Simulation summary

According to transition-state theory on r²SCAN+rVV10, the etch step (*N)2(*NH)SiF + HF(g) → (*N)(*NH)SiF2 + *NH (HF breaking the Si-N back bond (to *N)) on β-phase Si₃N₄ (0001) surface functionalized with OH at 6.0 groups/nm² and NH at 6.0 groups/nm² (in-plane cell area of 1.50 nm²) (remark: this method missed its lab check on barriers; a higher saddle may lie on the way; the saddle may be that of another motion; the surface is metastable, as it has a lower form) has a decadic logarithm of the barrier-crossing rate constant in s⁻¹ from the adsorbed state at 25 °C of -10.1, a decadic logarithm of the barrier-crossing rate constant in s⁻¹ from the adsorbed state at 250 °C of -0.7 and a decadic logarithm of the barrier-crossing rate constant in s⁻¹ from the adsorbed state at 600 °C of 4.2.

At the transition-state theory on r²SCAN+rVV10 level, the reaction O-InMe2* + N2O → O-InMe(OMe)* + N2 (oxidant's insertion; following O-H* + InMe3 → O-InMe2* + CH4; the grafted In is bonded to one O and one OH of the surface) on hydroxylated bixbyite In₂O₃(111) with 3.4 bridging OH nm⁻² (simulation cell of area 1.78 nm²) (remark: not checked against measurements) shows a decadic logarithm of the unimolecular rate constant (s⁻¹) for reaction of the adsorbed complex at 300 °C of -4.7 and a decadic logarithm of the unimolecular rate constant (s⁻¹) for reaction of the adsorbed complex at 400 °C of -2.0.

At the transition-state theory on rev-vdW-DF2//r²SCAN+rVV10 level, the reaction AlMe2* → AlMe* + Me* (further dissociation; following AlMe3 → AlMe2* + Me*; the grafted Al is bonded to two Si of the surface) on clean Si(100) p(2×2) with buckled dimers (simulation cell of area 1.18 nm²) (remark: not checked against measurements) shows a barrier-crossing rate constant at 100 °C expressed as log10(k/s⁻¹) of 5.9, a barrier-crossing rate constant at 200 °C expressed as log10(k/s⁻¹) of 7.4, a barrier-crossing rate constant at 300 °C expressed as log10(k/s⁻¹) of 8.4 and a barrier-crossing rate constant at 400 °C expressed as log10(k/s⁻¹) of 9.0.

At the transition-state theory on r²SCAN+rVV10 level, the ligand transfer F* + Si(CH3)4 → CH3* + SiF(CH3)3, which hands CH3 to the added Zr atom (originally bonded to 6 F) on (100) surface of β-ZrF₄ with one ZrF₄ unit added (cell area 1.54 nm²) (remark: this method missed its lab check on barriers; a lower path may exist) shows a common logarithm of the elementary-step rate constant in s⁻¹ at 150 °C, referenced to the adsorbed state of -6.7, a common logarithm of the elementary-step rate constant in s⁻¹ at 250 °C, referenced to the adsorbed state of -3.2 and a common logarithm of the elementary-step rate constant in s⁻¹ at 350 °C, referenced to the adsorbed state of -0.9.

At the transition-state theory on ωB97M-V//r²SCAN+rVV10 level, the ligand transfer F* + BCl3 → Cl* + BFCl2, which hands Cl to a top La atom (originally bonded to 9 F; already with 2 Cl in place of as many F) on (0001) facet of LaF₃ (cell area 1.33 nm²) (remark: r2SCAN+rVV10 missed its lab check on barriers; other bonds change too; the products lie above the transition state; the saddle may be that of another motion) shows a common logarithm of the elementary-step rate constant in s⁻¹ at 150 °C, referenced to the adsorbed state of 8.9, a common logarithm of the elementary-step rate constant in s⁻¹ at 250 °C, referenced to the adsorbed state of 9.5 and a common logarithm of the elementary-step rate constant in s⁻¹ at 350 °C, referenced to the adsorbed state of 10.0.

According to transition-state theory on rev-vdW-DF2//r²SCAN+rVV10, the reaction O-H* + O-AlMe(OiPr)* → (O)2Al(OiPr)* + CH4 (later ligand exchange; following O-H* + AlMe2(OiPr) → O-AlMe(OiPr)* + CH4; the grafted Al is bonded to one O and one OH of the surface) on hydroxylated hexagonal La2O3(0001), with 10.0 OH per nm² (1.20 nm² cell) (remark: r2SCAN+rVV10 missed its lab check on barriers; may be largely strain) has a decadic logarithm of the kinetic constant for passing over the barrier, k in s⁻¹, at 100 °C of -4.6, a decadic logarithm of the kinetic constant for passing over the barrier, k in s⁻¹, at 200 °C of -0.9, a decadic logarithm of the kinetic constant for passing over the barrier, k in s⁻¹, at 300 °C of 1.5 and a decadic logarithm of the kinetic constant for passing over the barrier, k in s⁻¹, at 400 °C of 3.2.

According to transition-state theory on HSE06-D3(BJ)//r²SCAN+rVV10, the reaction O-H* + VCl4 → O-VCl3* + HCl (first ligand exchange) on hydroxyl-terminated α-Al₂O₃(0001), 15.3 bridging OH per nm² (surface supercell of 1.37 nm²) (remark: r2SCAN+rVV10 missed its lab check on barriers; other bonds change too) has a log k (base 10, s⁻¹) referenced to the adsorbed state, T = 100 °C of -3.0, a log k (base 10, s⁻¹) referenced to the adsorbed state, T = 200 °C of 0.4, a log k (base 10, s⁻¹) referenced to the adsorbed state, T = 300 °C of 2.6 and a log k (base 10, s⁻¹) referenced to the adsorbed state, T = 400 °C of 4.2.

According to transition-state theory on HSE06-D3(BJ)//r²SCAN+rVV10, the etch step (*Ge)SiCl3 + *Ge-Cl → *Ge + *Ge + SiCl4(g) (SiCl4 leaving, with a neighbour's Cl; once the site has reacted with 2 Cl2) on Cl-covered Si₀.₅Ge₀.₅(100) surface (2×1, 1 Cl on each dimer atom) (at the Si that starts bonded to Cl at 2.07, Cl at 2.07, Cl at 2.08, Cl at 2.68 and Ge at 2.55 Å, whose 2.55 Å bond breaks, 1.22 nm² cell) (remark: r2SCAN+rVV10 missed its lab check on barriers; includes the strain of a crowded layer; one random arrangement of the alloy) has a lg(k/s⁻¹) for surmounting the energy barrier at 25 °C of 7.3, a lg(k/s⁻¹) for surmounting the energy barrier at 250 °C of 9.7 and a lg(k/s⁻¹) for surmounting the energy barrier at 600 °C of 11.0.

At the transition-state theory on RPBE//r²SCAN+rVV10 level, the reaction AsH2* → AsH* + H* (decomposition of an adsorbed fragment; the group's H moves to a surface Ge atom that is bonded to its site, and its As atom bonds to a surface Ge atom that is bonded to its site) at neighbouring atoms of two dimers in one row (Ge-AsH2 and Ge-H) on otherwise clean Ge(001)-2×1 (2.56 nm² cell) (remark: r2SCAN+rVV10 missed its lab check on barriers) shows a decadic logarithm of the kinetic constant for passing over the barrier, k in s⁻¹, at 300 °C of 7.7, a decadic logarithm of the kinetic constant for passing over the barrier, k in s⁻¹, at 400 °C of 8.4 and a decadic logarithm of the kinetic constant for passing over the barrier, k in s⁻¹, at 500 °C of 8.9.

At the transition-state theory on RPBE//r²SCAN+rVV10 level, the reaction O-GeH3* + NH3 → O-GeH2(NH2)* + H2 (co-reactant's ligand exchange; following O-H* + Ge2H6 → O-GeH3* + GeH4; the grafted Ge is bonded to one O of the surface; GeH3 = germyl) on α-cristobalite SiO2(101) with 4.9 single silanols per nm² (1.63 nm² cell) (remark: r2SCAN+rVV10 missed its lab check on barriers) shows a decadic logarithm of the unimolecular rate constant (s⁻¹) for reaction of the adsorbed complex at 300 °C of -6.9 and a decadic logarithm of the unimolecular rate constant (s⁻¹) for reaction of the adsorbed complex at 400 °C of -4.4.

According to transition-state theory on HSE06-D3(BJ)//r²SCAN+rVV10, the reaction O-H* + O-TaCl4* → (O)2TaCl3* + HCl (later ligand exchange; following O-H* + TaCl5 → O-TaCl4* + HCl; the grafted Ta is bonded to one O of the surface; one surface proton has also moved) on amorphous Ta2O5 with 4.7 OH per nm² (1.27 nm² cell) (remark: r2SCAN+rVV10 missed its lab check on barriers; may be largely strain; one patch of a glass that a learned potential made) has a decadic logarithm of the kinetic constant for passing over the barrier, k in s⁻¹, at 100 °C of 2.4, a decadic logarithm of the kinetic constant for passing over the barrier, k in s⁻¹, at 200 °C of 4.5, a decadic logarithm of the kinetic constant for passing over the barrier, k in s⁻¹, at 300 °C of 5.9 and a decadic logarithm of the kinetic constant for passing over the barrier, k in s⁻¹, at 400 °C of 6.8.

At the transition-state theory on RPBE//r²SCAN+rVV10 level, the etch step *Ti + *Br → TiBr(g) (the Ti is an adatom, and takes Br from the terrace) on Ti(0001) with 0.8×10¹⁴ Br/cm² on its terrace (cell area 1.19 nm²) (remark: not checked against measurements; its electronic state is in doubt; r2SCAN+rVV10's magnetism here may be an artefact; the products lie above the transition state; the saddle may be that of another motion) shows a decimal logarithm of the rate constant for surmounting the barrier (s⁻¹) at T = 25 °C of 10.0, a decimal logarithm of the rate constant for surmounting the barrier (s⁻¹) at T = 250 °C of 11.0 and a decimal logarithm of the rate constant for surmounting the barrier (s⁻¹) at T = 600 °C of 11.5.

According to transition-state theory on rev-vdW-DF2//r²SCAN+rVV10, the etch step *TiF + *O + HF(g) + HF(g) → *TiF-F + *O-H + HF(g), where F is shared with Ti (HF splitting its H-F bond over TiF and O, with a second HF as the proton's relay) on anatase TiO₂(101) fluorinated to 5.2 terminal plus 5.2 bridging F per nm² (at a site with one Ti that starts bonded to O at 1.86, O at 1.93, O at 1.93, O at 1.96, O at 2.00 and F at 1.98 Å, 1.16 nm² cell) (remark: not checked against measurements; the products lie above the transition state) has a decadic logarithm of the barrier-crossing rate constant in s⁻¹ from the adsorbed state at 25 °C of -3.4, a decadic logarithm of the barrier-crossing rate constant in s⁻¹ from the adsorbed state at 250 °C of 2.4 and a decadic logarithm of the barrier-crossing rate constant in s⁻¹ from the adsorbed state at 600 °C of 5.3.

According to transition-state theory on HSE06-D3(BJ)//r²SCAN+rVV10, the reaction Cl* + H* → HCl(g) (recombinative desorption) at two bonded surface atoms (Ga-Cl and As-H) on otherwise clean GaAs(111)A with the 2×2 reconstruction (surface supercell of 1.66 nm²) (remark: r2SCAN+rVV10 missed its lab check on barriers) has a decadic logarithm of the kinetic constant for passing over the barrier, k in s⁻¹, at 400 °C of 4.8, a decadic logarithm of the kinetic constant for passing over the barrier, k in s⁻¹, at 550 °C of 6.3 and a decadic logarithm of the kinetic constant for passing over the barrier, k in s⁻¹, at 700 °C of 7.4.

At the transition-state theory on RPBE//r²SCAN+rVV10 level, the etch step *IrO2 + *O → IrO3(g) (the Ir is an adatom, and takes O from the terrace) on Ir(111) with 8.8×10¹⁴ O/cm² on its terrace (cell area 1.02 nm²) (remark: not checked against measurements; a higher saddle may lie on the way; its electronic state is in doubt) shows a decimal logarithm of the rate constant for surmounting the barrier (s⁻¹) at T = 25 °C of 1.5, a decimal logarithm of the rate constant for surmounting the barrier (s⁻¹) at T = 250 °C of 6.4 and a decimal logarithm of the rate constant for surmounting the barrier (s⁻¹) at T = 600 °C of 9.1.

According to transition-state theory on r²SCAN+rVV10, the reaction N-GaCl2* + NH3 → N-GaCl(NH2)* + HCl (co-reactant's ligand exchange; following N-H* + GaCl3 → N-GaCl2* + HCl; the grafted Ga is bonded to one N and one NH2 of the surface) on NH₂/H-terminated GaN(101̄0) (one NH₂ per surface Ga, one H per surface N) (simulation cell of area 0.99 nm²) (remark: this method missed its lab check on barriers; a higher saddle may lie on the way; the products lie above the transition state) has a decadic logarithm of the unimolecular rate constant (s⁻¹) for reaction of the adsorbed complex at 300 °C of 4.8 and a decadic logarithm of the unimolecular rate constant (s⁻¹) for reaction of the adsorbed complex at 400 °C of 5.8.

At the transition-state theory on rev-vdW-DF2//r²SCAN+rVV10 level, the reaction O-H* + O-SiCl3* → (O)2SiCl2* + HCl (later ligand exchange; following O-H* + SiCl4 → O-SiCl3* + HCl; the grafted Si is bonded to two O of the surface) on hydroxylated monoclinic HfO₂ (1̄11) with terminal and bridging OH densities of 2.3 and 2.3 nm⁻² respectively (simulation cell of area 1.31 nm²) (remark: r2SCAN+rVV10 missed its lab check on barriers; other bonds change too; the forward barrier counts from a state in which a bond has already changed; the products lie above the transition state; the saddle may be that of another motion) shows a log₁₀ of the barrier-crossing rate constant (s⁻¹) from an intermediate at 100 °C of -0.7, a log₁₀ of the barrier-crossing rate constant (s⁻¹) from an intermediate at 200 °C of 2.4, a log₁₀ of the barrier-crossing rate constant (s⁻¹) from an intermediate at 300 °C of 4.4 and a log₁₀ of the barrier-crossing rate constant (s⁻¹) from an intermediate at 400 °C of 5.8.

At the transition-state theory on RPBE//r²SCAN+rVV10 level, the reaction H* + H* → H2(g) (recombinative desorption) at two neighbouring top atoms (Ga-H and Ga-H) on hydrogen-covered Al₀.₅Ga₀.₅N(0001) (3/4-monolayer H on the top-layer atoms, 1.02 nm² in-plane cell) (remark: r2SCAN+rVV10 missed its lab check on barriers; one random arrangement of the alloy) shows a barrier-crossing rate constant at 700 °C expressed as log10(k/s⁻¹) of 2.8, a barrier-crossing rate constant at 900 °C expressed as log10(k/s⁻¹) of 4.9 and a barrier-crossing rate constant at 1100 °C expressed as log10(k/s⁻¹) of 6.3.

At the transition-state theory on HSE06-D3(BJ)//r²SCAN+rVV10 level, the ligand transfer F* + HCOOH → HCOO* + HF, which hands HCOO to a top Ga atom (originally bonded to 5 F) on GaF3(01-12) at its fivefold site (2.01 nm² cell) (remark: r2SCAN+rVV10 missed its lab check on barriers; a lower path may exist) shows a common logarithm of the elementary-step rate constant in s⁻¹ at 150 °C, referenced to the adsorbed state of -3.1, a common logarithm of the elementary-step rate constant in s⁻¹ at 250 °C, referenced to the adsorbed state of -0.1 and a common logarithm of the elementary-step rate constant in s⁻¹ at 350 °C, referenced to the adsorbed state of 1.9.

According to transition-state theory on ωB97M-V//r²SCAN+rVV10, the reaction NH3(g) → NH2* + H* (dissociative adsorption; NH2 goes to the In atom and H to the N atom) at two bonded surface atoms (bare In and bare N) on clean GaN(101̄0) surface (surface supercell of 1.32 nm²) (remark: r2SCAN+rVV10 missed its lab check on barriers) has a log k (base 10, s⁻¹) referenced to the adsorbed state, T = 700 °C of 9.0, a log k (base 10, s⁻¹) referenced to the adsorbed state, T = 900 °C of 9.7 and a log k (base 10, s⁻¹) referenced to the adsorbed state, T = 1100 °C of 10.3.

According to transition-state theory on RPBE//r²SCAN+rVV10, the reaction N2H4(g) → N2H3* + H* (dissociative adsorption; N2H3 goes to the Al adatom and H to the N rest atom) at an adatom and the nearest rest atom (bare Al and bare N) on 2×2 Al adatom structure of clean AlN(0001̄) (surface supercell of 1.00 nm²) (remark: r2SCAN+rVV10 missed its lab check on barriers) has a log k (base 10, s⁻¹) referenced to the adsorbed state, T = 1100 °C of 10.9, a log k (base 10, s⁻¹) referenced to the adsorbed state, T = 1350 °C of 11.1 and a log k (base 10, s⁻¹) referenced to the adsorbed state, T = 1600 °C of 11.3.

According to transition-state theory on r²SCAN+rVV10, the reaction O-H* + SiH3(NiPr2) → O-SiH3* + HNiPr2 (first ligand exchange) on hydroxylated β-Ga₂O₃(010) bearing 5.8 terminal and 5.8 bridging OH groups per nm² (simulation cell of area 1.37 nm²) (remark: this method missed its lab check on barriers; other bonds change too) has a decadic logarithm of the unimolecular rate constant (s⁻¹) for reaction of the adsorbed complex at 100 °C of 5.8, a decadic logarithm of the unimolecular rate constant (s⁻¹) for reaction of the adsorbed complex at 200 °C of 7.0, a decadic logarithm of the unimolecular rate constant (s⁻¹) for reaction of the adsorbed complex at 300 °C of 7.7 and a decadic logarithm of the unimolecular rate constant (s⁻¹) for reaction of the adsorbed complex at 400 °C of 8.2.

At the transition-state theory on r²SCAN+rVV10 level, the ligand transfer F* + SnCl4 → Cl* + SnFCl3, which hands Cl to a top Mg atom (originally bonded to 5 F) on (110) facet of MgF₂ (cell area 1.58 nm²) (remark: this method missed its lab check on barriers; a higher saddle may lie on the way; a lower path may exist; the products lie above the transition state; the saddle may be that of another motion) shows a common logarithm of the elementary-step rate constant in s⁻¹ at 150 °C, referenced to the adsorbed state of 3.9, a common logarithm of the elementary-step rate constant in s⁻¹ at 250 °C, referenced to the adsorbed state of 5.5 and a common logarithm of the elementary-step rate constant in s⁻¹ at 350 °C, referenced to the adsorbed state of 6.6.